First-principles data

When a wurtzite-type AlN(0001) layer contacted on both sides by grounded WSi2(110) electrodes (8 cation planes thick, tetragonal WSi2 strained to fit the film, abrupt single-domain model, polarized from bottom to top, with one N moved from the film's outermost layer into the electrode at the bottom interface, one per 75 Å², neutral cell, planes counted from the interface that the polarization points away from) is calculated with r2SCAN+rVV10 (remark: not checked against measurements; an electrode reconstructed), the average Bader charge of the cations in cation plane 1 is 2.25 e, the average Bader charge of the cations in cation plane 2 is 2.40 e, the average Bader charge of the cations in cation plane 3 is 2.40 e, the average Bader charge of the cations in cation plane 4 is 2.40 e, the average Bader charge of the cations in cation plane 5 is 2.40 e and the average Bader charge of the cations in cation plane 6 is 2.40 e.
When an O atom (bonded to 1 Ga and 2 Zn; 3.14 Å from the defect) at interstitial H (charge -1; as H on metal; nearest metals Zn at 1.6 Å, Zn at 1.7 Å, Ga at 3.2 Å, Ga at 3.2 Å and Ga at 3.5 Å) in amorphous gallium-zinc oxide (1:1 Ga:Zn) is calculated with HSE06 on r2SCAN geometries (remark: such values missed their lab check; a learned potential made the glass; usually not the lowest form at this charge; includes a lasting rearrangement of the glass), the oxygen-17 quadrupolar coupling C_Q is 5.18 MHz.